Computed values

* Co1 Cr2 Se4 (C2/m), (110) surface, terminated by Se over Cr, from the bulk band edges: DFT-HSE06 electron affinity 4.48 eV
* Magnéli phase Ti9O17, (001) surface, terminated by O over Ti2O, from the bulk band edges: DFT-HSE06 electron affinity 3.22 eV
* Al5 C3 N1 (P63/mmc), (0001) surface, terminated by AlN over Al, from the bulk band edges: DFT-r2SCAN electron affinity 2.92 eV
* SrAgTeF (P4/nmm), (102) surface, ending in AgF over Te, from the bulk band edges: DFT-HSE06 electron affinity 2.41 eV
* Ho7 I12 Pt1 (R-3), (11-20) surface, terminated by I over I, from the bulk band edges: DFT-HSE06 (remark: 4f levels left out) electron affinity 3.33 eV
* Ir1 O4 Sr1 (C2/c), (010) surface, terminated by SrO2 over Ir, from the bulk band edges: DFT-r2SCAN electron affinity 3.57 eV
* Ni5 O15 Sr6 (R32), (10-11) surface, terminated by O over O and SrNi, from the bulk band edges: DFT-HSE06 electron affinity 3.15 eV
* CoFeO(PO4) (Pnma), (001) surface, ending in 2 O over Fe, from the bulk band edges: DFT-HSE06 electron affinity 3.99 eV
* Al1 In1 Mn1 Te4 (I-4), (100) surface, terminated by a half-occupied layer of Te over MnInAl, from the bulk band edges: r²SCAN+rVV10 electron affinity 4.65 eV
* B6 Ba7 O18 Pd1 (R-3), (11-20) surface, terminated by a half-occupied layer of Ba2O2 over Ba, from the bulk band edges: DFT-HSE06 electron affinity 1.63 eV
* Ag2 Ge1 Hg1 Se2 Te2 (C2), (110) surface, terminated by a half-occupied layer of Hg over Te, from the bulk band edges: r²SCAN+rVV10 electron affinity 4.86 eV
* O21 S6 Sb2 (P-1), (012) surface, terminated by O (out of SbSO) over SO (out of SO4), 2 O, Sb (out of SbO), a half-occupied layer of O, O (out of SbO), SO, S, 3 O (out of SO4), O, 3 O, O, S2O6, SbS (out of SbSO) and SbSO, from the bulk band edges: r²SCAN+rVV10 electron affinity 3.70 eV
* Ca1 Mg2 N2 (P-3m1), (10-11) surface, terminated by Mg over N, from the bulk band edges: DFT-HSE06 electron affinity 0.24 eV
* Ir1 O6 Pt1 Sr2 (C2/m), (100) surface, terminated by Sr over O, from the bulk band edges: DFT-r2SCAN electron affinity 1.58 eV
* AgAlTeSe (Cc), (010) surface, ending in AgTe over AlSe, from the bulk band edges: r²SCAN+rVV10 electron affinity 3.93 eV
* Ag2Al2TeSe3 (C2), (001) surface, ending in Se over Al, from the bulk band edges: r²SCAN+rVV10 electron affinity 4.25 eV